With r²SCAN, we obtain for MgV4GaC2 [P-6m2] a mean Mg Bader volume of 7.0 Å3, a mean V Bader volume of 13.0 Å3, a mean Ga Bader volume of 18.0 Å3 and a mean C Bader volume of 10.9 Å3.